Calculated properties

Within r2SCAN, intrinsic part, bands filled at 300 K, RbPtAg (Pc) is found to have a r2SCAN spin Hall conductivity with spin polarization parallel to the spin current of 607 ħ/e S/cm and a r2SCAN SHC of 358 ħ/e S/cm. LuAP (LuAP) (temperature: 350) was studied in Boltzmann equation in r2SCAN, where its lattice thermal conductivity (κ_xx + κ_yy + κ_zz)/3 at 350 K (r2SCAN, BTE) equals 9.22 W/(m·K), its lowest directional κ_L at 350 K (r2SCAN, phonon BTE) equals 8.57 W/(m·K), its max-to-min anisotropy ratio of the phonon thermal conductivity at 350 K from r²SCAN BTE calculations equals 1.12, its r2SCAN Boltzmann-equation mean phonon linewidth relative to frequency at 350 K equals 1.68 % and its coherence fraction κ_C/(κ_P + κ_C) at 350 K from r2SCAN BTE calculations equals 6.41 %. Within r²SCAN, the (331) surface of KPt2 (Fd-3m) is found to have a work function φ of 3.12 eV. Within r²SCAN, AgGa3As2Se2 (C2, no. 5) is found to have a calculated density of 5.43 g/cm3, an energy relative to competing phases of 66 meV/atom and an atomization energy per atom of 3.20 eV/atom. ordered Hf0.125Zr0.875 (P-6m2, no. 187) was studied in r2SCAN, at 300 K with vibrations, where its r2SCAN volume at room temperature including vibrational effects equals 23.52 Å3/atom. Within r2SCAN+U, CeVO4F (C2/m, no. 12) is found to have a BTE-calculated LTC along the a axis at room temperature using r2SCAN+U of 1.67 W/(m·K), a κ_lat,b (300 K, BTE, r²SCAN+U) of 1.23 W/(m·K), a c-axis lattice thermal conductivity at room temperature from the Boltzmann transport equation with r2SCAN+U of 1.79 W/(m·K), a r2SCAN+U Boltzmann-transport lattice thermal conductivity κ_l along the highest-κ direction at room temperature of 1.80 W/(m·K), a Λ_50 (r2SCAN+U phonon BTE, 300 K) of 3.0 nm and an orientation-averaged κ_ph at room temperature with all elements monoisotopic (Boltzmann transport, r2SCAN with a Hubbard U correction) of 1.57 W/(m·K). The (107) face of ZrNb2Pd9 (I4/mmm, no. 139) was studied in r²SCAN, where its γ_surf equals 2.15 J m-2. The (101) face of CaPd2As (Pnma, no. 62) was studied in r²SCAN, where its work function φ equals 3.00 eV. HfNi2Si3 (I4/mmm) was studied in r²SCAN, where its calculated density equals 6.93 g/cm3, its energy relative to competing phases equals 211 meV/atom, its atomization energy per atom equals 5.39 eV/atom and its N(E_F) equals 0.51 per eV per atom. InAl2P3 (Imm2) was studied in r²SCAN, where its net magnetization equals 0.00 Bohr magnetons per atom. The (114) face of MoPd7 (I4/mmm, no. 139) was studied in r²SCAN, where its work function φ equals 5.03 eV. The (101) face of HfVMo (Imma, no. 74) was studied in r²SCAN, where its γ_surf equals 2.70 J m-2. The (201) face of HfNb3C4 (Cmmm, no. 65) was studied in r²SCAN, where its work function φ equals 3.47 eV. Within r²SCAN, nickel orthotitanate (Ni2TiO4) (Fd-3m, no. 227) is found to have a calculated density of 5.29 g/cm3, an energy relative to competing phases of 0 meV/atom and an atomization energy per atom of 5.72 eV/atom. Within r2SCAN+rVV10, Hf2V3Co (R-3m, no. 166) is found to have a V/N of 15.3 Å3/atom. Within r²SCAN, Ti8ON7 (Fm-3m, no. 225) is found to have a V/N of 9.5 Å3/atom.